First-principles data

CaSn$_{2}$ in P$\bar{3}$m1; r2SCAN; lowest ω$_{opt}$(Γ) (< 0 if imaginary): 130.7 cm-1
Sn$_{3}$C$_{6}$Si in R3m; PET-OMat-S (machine-learned potential); lowest ω$_{opt}$(Γ) (< 0 if imaginary): 41.49 cm-1
LaTi2InC in P4/mmm, on the lattice of LaTi2AlC; PBEsol; lowest ω$_{opt}$(Γ) (< 0 if imaginary): -63.02 cm-1
Ga$_{2}$Al$_{3}$P$_{3}$Sb$_{2}$ in R3m, lattice parameters set to Ga$_{2}$Al$_{3}$P$_{3}$As$_{2}$ values; r2SCAN; lowest ω$_{opt}$(Γ) (< 0 if imaginary): 30.79 cm-1
Ba$_{2}$Al$_{7}$Ge in P$\bar{4}$m2; PET-OMat-S (machine-learned potential); lowest ω$_{opt}$(Γ) (< 0 if imaginary): 52.49 cm-1
Cu$_{2}$Ag$_{2}$Zn in I4/mmm; PET-OMat-S (machine-learned potential); lowest ω$_{opt}$(Γ) (< 0 if imaginary): 85.29 cm-1
Mn$_{2}$FeSi in Pmmm; PBEsol (remark: doubtful); lowest ω$_{opt}$(Γ) (< 0 if imaginary): 177.3 cm-1
SrTi$_{2}$N$_{3}$ in Immm; PBEsol; lowest ω$_{opt}$(Γ) (< 0 if imaginary): 140.5 cm-1; electron-phonon coupling constant λ: 0.319; electron mean free path (EMFP) at 300 K: 6.168 nm